Simulation summary

## ordered In0.5Ga0.375Al0.125N (space group Pm), under +3% shear between [001] and [010]
GFN1-xTB (tight binding) results
energy relative to the unstrained structure: 1.227 meV/atom
τ: 0.880 GPa

## ordered Zn0.5Cd0.5Ge0.5Si0.5O3 (space group R3)
r2SCAN+rVV10 results
remark: doubtful
orientationally averaged effective hole mass (harmonic average): 2.317 m_e

## CuAg (space group P4/mmm), uniaxial strain ∥ [001]: +3%
PET-OMAD-S (machine-learned potential) results
average volume per atom: 14 Å³/atom

## orthorhombic MnNiGe (space group Pnma), +2.4% uniaxial strain along [010]
optB88-vdW results
electronic density of states near the Fermi level (within about 0.4 eV): 0.552 states/eV per atom
spin polarization ratio near the Fermi energy: -36.08 %
maximum atom-resolved spin moment: 2.970 μB